Heusler ScNi2Sn / r2SCAN meta-GGA / real part of the dielectric function at 633 nm -4.1 / imaginary part of the relative permittivity at 633 nm 19
Sr2AuIn8 (space group P4/mmm) / r2SCAN meta-GGA / real part of the dielectric function at 633 nm -21 / imaginary part of the relative permittivity at 633 nm 18
Ti2Ta4Nb (space group P-1) / r2SCAN meta-GGA / real part of the dielectric function at 633 nm -4.6 / imaginary part of the relative permittivity at 633 nm 13
Y2ScZrN4 (space group P2/m) / r2SCAN meta-GGA / real part of the dielectric function at 633 nm 1.6 / imaginary part of the relative permittivity at 633 nm 0.43
NbMoPd4 (space group Pmmm) / r2SCAN meta-GGA / real part of the dielectric function at 633 nm 2.3 / imaginary part of the relative permittivity at 633 nm 27
WMoNiB2 (space group Imm2) / r2SCAN meta-GGA / real part of the dielectric function at 633 nm 5.9 / imaginary part of the relative permittivity at 633 nm 27
Mn2Si (space group I4/mmm) / r2SCAN meta-GGA / real part of the dielectric function at 633 nm 4.7 / imaginary part of the relative permittivity at 633 nm 23
Sc4CSe2S (space group P2/m) / r2SCAN meta-GGA / real part of the dielectric function at 633 nm 5.5 / imaginary part of the relative permittivity at 633 nm 5.5
BaPdZnGa2 (space group I-4m2) / r2SCAN meta-GGA / real part of the dielectric function at 633 nm -8.1 / imaginary part of the relative permittivity at 633 nm 15
Ti2MoAl3 (space group Cmmm) / r2SCAN meta-GGA / real part of the dielectric function at 633 nm 0.08 / imaginary part of the relative permittivity at 633 nm 21
NbV3C2As2 (space group P3m1) / r2SCAN meta-GGA / real part of the dielectric function at 633 nm -1.6 / imaginary part of the relative permittivity at 633 nm 22
La2PdGa7 (space group P-4m2) / r2SCAN meta-GGA / real part of the dielectric function at 633 nm -7.8 / imaginary part of the relative permittivity at 633 nm 32
Ru2ZnSi (space group Fm-3m) / r2SCAN meta-GGA / real part of the dielectric function at 633 nm -2.1 / imaginary part of the relative permittivity at 633 nm 4.0
ErPt2Sn (space group P6_3/mmc) / r2SCAN meta-GGA / real part of the dielectric function at 633 nm -4.0 / imaginary part of the relative permittivity at 633 nm 12
Y5Pt2Bi (space group I4/mcm) / r2SCAN meta-GGA / real part of the dielectric function at 633 nm -1.8 / imaginary part of the relative permittivity at 633 nm 13
Ta3CuAl2C (space group Fd-3m) / r2SCAN meta-GGA / real part of the dielectric function at 633 nm -0.73 / imaginary part of the relative permittivity at 633 nm 17